Simulation summary

Ba₄Sr₂Se₃Te₃ in P1̄, No. 2 by r2SCAN+rVV10 (remark: doubtful) => electron band mass 0.39 m_e